Calculations on the thermal ALD cycle CoCl2 → purge → Si2Cl6 → purge → H2 → purge for CoSi2 on the Co/Si-terminated (110) surface of CoSi2 (doses: 10 Pa for 2 s then 100 Pa for 10 s then 100 Pa for 10 s, with 5 s purges) with a mean-field microkinetic model on r2SCAN+rVV10//rev-vdW-DF2 (worse than guessing on published processes) (remark: this model missed its lab check; growth may be false or begin too cold, as the functionals may put it too far downhill; growth from the precursor alone may be false; some by-products' volatility is assumed; self-limited growth, off the film's composition) yield a net Co growth per cycle (100 °C) of 2.7 atoms/nm², a net Si growth per cycle (100 °C) of 0.00 atoms/nm², a net Co growth per cycle (200 °C) of 3.3 atoms/nm², a net Si growth per cycle (200 °C) of 0.23 atoms/nm², a net Co growth per cycle (300 °C) of 3.9 atoms/nm² and a net Si growth per cycle (300 °C) of 0.53 atoms/nm².